DFT results

PBEsol run on trigonal CuAu₂ (space group No. 164) finished: formation energy = 0.00 eV/atom
r2SCAN run on rhombohedral Hf₅C₃N₂ (space group No. 166), neutral Vac_Hf defect (next to 6 N), simulation box of 30 atoms finished: density of states within about 0.4 eV of the Fermi level = 0.089 states/eV per atom
PBE+D3 run on rhombohedral ordered Sn₀.₂₅Si₀.₂₅Ge₀.₅(11-20) surface (space group No. 160), H-passivated thin film, t = 8.2 Å (remark: doubtful: it includes the strain energy of another functional's geometry) finished: surface energy relative to the bulk and H2 molecules = 0.325 J/m²
PBEsol run on Pt2SSe2Te (space group Cm) finished: lattice constant a = 11.84 Å, lattice constant b = 3.780 Å, lattice constant c = 6.544 Å
PBEsol run on monoclinic GaZrH₃ (space group No. 15), N_H defect (next to 2 Ga, 2 H and 1 Zr), 1-in-18 replacement finished: substitution energy = 1.07 eV
GLLB-SC run on Ge2PBr (space group Pmn21), sheet, 1 layer finished: computed band gap = 1.89 eV
PBE+D3(BJ) run on rhombohedral Hg₂PI (space group No. 160), sheet, number of layers: 2 finished: cleavage energy = 0.30 J/m2
PBEsol run on cubic ordered Hf₀.₂₅Zr₀.₇₅C (space group No. 221), neutral Vac_Zr defect, simulation box of 32 atoms finished: density of states within about 0.4 eV of the Fermi level = 0.259 states/eV per atom
PBE run on monoclinic Ag₂Na₃Cl₅ (space group No. 12) finished: shortest distance between two atoms = 2.814 Å
r2SCAN run on ε-InAu₃ finished: density of states within about 0.4 eV of the Fermi level = 0.292 states/eV per atom
r2SCAN run on rock salt BaTe (space group No. 225), Sb_Te defect, 1-in-16 replacement finished: lattice constant a = 7.067 Å, mean distance from the doped site to its 6 nearest neighbours = 3.547 Å, change in volume per atom = 0.110 %
PBE run on Ga2AsBi (space group C222), neutral Ga interstitial, under -1.5% of biaxial strain in the (110) plane (on the ordered crystal's own axes), 32-atom cell finished: largest shift of a host atom = 0.165 Å
rigid-ion Morse (force field) run on MgZn3O4 (space group R3m), (11-20) surface, 8.1 Å film finished: surface energy = 1.28 J/m2
PBEsol run on monoclinic ordered TiGe₀.₅Si₁.₅(001) surface (space group No. 13), slab thickness = 8.6 Å finished: work function = 3.92 eV
r2SCAN run on Pt3Ni5Si8 (space group Pm), neutral Ni vacancy (site 4 of 5), 32-atom cell, from the pure elements (remark: doubtful: it includes the strain energy of another functional's geometry) finished: formation energy = 2.00 eV
MACE-MPA-0 (machine-learned potential) run on rhombohedral Hf₈B₃NO₄ (space group No. 166) finished: elastic constant C44 = 79.69 GPa, highest zone-centre vibration of the computed cell = 618.7 cm⁻¹, energy of mixing from Hf2BO and Hf2NO in the R-3m structure = -27.23 meV/atom, Poisson's ratio (Hill average) = 0.279, longitudinal speed of sound in a polycrystal = 4.671 km/s, transverse speed of sound in a polycrystal = 2.587 km/s